crystal, symmetry, system, theory, remark, mean electron mass [m_e], expt.
C2Cl4N3P, Cmcm, at 1 GPa, HSE06+D3, doubtful, 3.37, -
rhombohedral ordered Ga0.5Al0.5As0.75Sb0.25, "R3m, rhombohedral", -, r²SCAN, -, 0.06, -
In2Ga4SeS5, Cm, -, rev-vdW-DF2, -, 0.15, -
C5H5FBrN, P21/m, -, HSE06+D3, doubtful, 3.10, -
hexagonal RbY2TlSe4, "P-6m2, hexagonal", -1% (11-20) biaxial strain, r²SCAN, doubtful, 0.72, -
rhombohedral COS, "R3m, rhombohedral", +1% (10-10) biaxial strain, LDA, -, 1.28, -
fcc Ar, "Fm-3m, cubic", P = 2 GPa, r2SCAN+rVV10, -, 0.49, "Ar (solid, Fm-3m) at ambient pressure: electron mass 0.45 m_e (from Wannier series of CH3I impurity, impurity exciton spectra)"
GaAl2As3, P3m1, -, HSE, -, 0.33, -
trigonal WMo2Se4Te2, "P3m1, trigonal", "ε_[11-20] = +3.6%, uniaxial", HSE06+D3, -, 0.55, -
orthorhombic Al5GaP5As, "Pmm2, orthorhombic", under +4.5% shear between [001] and [010], SCAN+rVV10, -, 0.32, -
trigonal Y3Cu3SeS5, "P31m, trigonal", -, GGA-PBEsol, -, 0.69, -
cubic Ag3TlZrS4, "P-43m, cubic", -0.5% (001) biaxial strain, GGA-PBEsol, doubtful, 0.59, -
tetragonal Ca4Sn3O10, "I4/mmm, tetragonal", -, r²SCAN, -, 0.34, -
orthorhombic acetic acid (C2H4O2), -, -, HSE06+D3(BJ), -, 5.15, -
monoclinic PdSBr, "C2/m, monoclinic", -, rev-vdW-DF2, doubtful, 0.59, -
trigonal Mg3Cd2HgSe6, "P3m1, trigonal", P = 4 GPa, LDA, -, 0.10, -
tetragonal ordered SrSe0.8Te0.2, "I4/m, tetragonal", -, r2SCAN+rVV10, doubtful, 0.38, -
Li2SiSe3, Cmc21, -, r²SCAN, -, 0.58, -
rhombohedral La2Te2S, "R-3m, rhombohedral", -3% (0001) biaxial strain, TASK, -, 0.56, -
rhombohedral Pb3Hg4Se2Te5, "R3m, rhombohedral", -, r²SCAN, -, 0.07, -
monoclinic C2H6Zn, "P2_1/c, monoclinic", -, rVV10, -, 0.61, -
monoclinic Mg3Nb2O8, "C2/m, monoclinic", -, r²SCAN, -, 2.43, -
monoclinic Ge8H19AlCl2N2, "P2_1, monoclinic", -, r2SCAN+D3(BJ), doubtful, 1.70, -
monoclinic IrSbP, "P2_1/c, monoclinic", +1.6% (001) biaxial strain, r²SCAN, -, 0.45, -